| formula | space group | theory | remark | result |
|---|---|---|---|---|
| AgAlSiO4 | No. 161 | r²SCAN shifted to the HSE06 gap | - | ordinary index no at 589 nm (E ⊥ c) 1.51; refractive index nc at 589 nm 1.53 |
| PrCuSe2 | P21/c | HSE | 4f levels left out | computed direct band gap 1.60 eV |
| Cs2YMn3Cl12 | No. 166 | HSE | - | computed single-spin-channel band gap 5.50 eV |
| Ti2FeCu | No. 123 | r²SCAN | - | formation energy per atom -0.15 eV/atom |
| V5Mn6Si | Cmmm | r²SCAN | - | magnetization 0.37 T; spin polarisation at the Fermi level 78 % |
| BaSr2MnS4 | No. 63 | r²SCAN+rVV10 | - | m*_DOS (electrons) 0.74 m_e; Nc at room temperature 1.6e+19 per cm³; separation between the lowest conduction band and the next one of the same spin 0.10 eV; effective mass of holes 2.0 m_e; hole DOS effective mass 3.6 m_e; valence-band effective DOS at room temperature 1.7e+20 per cm³ |
| CaSn4Te5 | No. 139 | r²SCAN+rVV10 | - | avg. Bader vol. (Ca) 14.9 Å3; avg. Bader vol. (Sn) 25.8 Å3; avg. Bader vol. (Te) 40.2 Å3 |
| Na2IrTeO6 | No. 146 | r²SCAN | - | O 2p electron count per atom (filled states) 5.0; normalized first moment of the occupied O 2p projected density of states about the VBM -4.06 eV |